Simulation summary

[MACE-MPA-0 (machine-learned potential)] tetragonal Zr₂PtNi₂ [#127], (100)-oriented surface, film thickness 6.9 Å: specific surface energy = 1.85 J/m²
[r²SCAN+rVV10] hexagonal Ti₄C₂GeSn [#187], (112̄0)-oriented surface, film thickness 7.8 Å: specific surface energy = 2.47 J/m²
[PET-OMAD-S (machine-learned potential)] hexagonal Zr₂V₃Ir [#194], (101̄0)-oriented surface, film thickness 13.3 Å: specific surface energy = 2.22 J/m²
[PET-OMAD-S (machine-learned potential)] monoclinic In₂Al₃P₃As₂ [#8], (010)-oriented surface, film thickness 4.0 Å: specific surface energy = 0.65 J/m²
[GGA-PBEsol] Mg2Rh6C [Fm-3m], (111) surface, 13.6 Å film: specific surface energy = 2.12 J/m²
[BLYP] tetragonal Pt₃In [#139], (100)-oriented surface, film thickness 8.1 Å (remark: doubtful: it includes the strain energy of another functional's geometry): specific surface energy = 0.72 J/m²
[GGA-PBEsol] tetragonal Hf₂RhAu₃ [#99], (110)-oriented surface, film thickness 7.4 Å: specific surface energy = 1.56 J/m²
[PET-OMAD-S (machine-learned potential)] cubic TiNb₂Mo [#225], (110)-oriented surface, film thickness 6.8 Å: specific surface energy = 2.24 J/m²
[r²SCAN] tetragonal NbAu₄ [#139], (101)-oriented surface, film thickness 5.7 Å: specific surface energy = 1.29 J/m²
[r²SCAN] Pt8Ge [I4/mmm], (100) surface, 4.1 Å film: specific surface energy = 2.16 J/m²
[HISS] monoclinic In₈Sn₃ [#12], (110)-oriented surface, film thickness 8.7 Å (remark: doubtful: it includes the strain energy of another functional's geometry): specific surface energy = 0.34 J/m²
[vdW-DF3-opt2] orthorhombic KLiCu₂Br₄ [#23], (001)-oriented surface, film thickness 4.2 Å (remark: doubtful: it includes the strain energy of another functional's geometry): specific surface energy = 0.17 J/m²
[optB88-vdW] Ag2Cu4Al [R3m], (11-20) surface, 4.1 Å film (remark: doubtful: it includes the strain energy of another functional's geometry): specific surface energy = 1.49 J/m²
[PET-MAD-S 1.6 (machine-learned potential)] rhombohedral Ir₃Pt [#166], (112̄0)-oriented surface, film thickness 8.2 Å: specific surface energy = 2.65 J/m²
[GGA-PBEsol] orthorhombic Hf₂TaGe₆ [#21], (001)-oriented surface, film thickness 13.8 Å: specific surface energy = 1.79 J/m²
[LDA] trigonal CaZn₂P₂ [#164], (101̄1)-oriented surface, film thickness 6.1 Å (remark: doubtful: it includes the strain energy of another functional's geometry): specific surface energy = 1.08 J/m²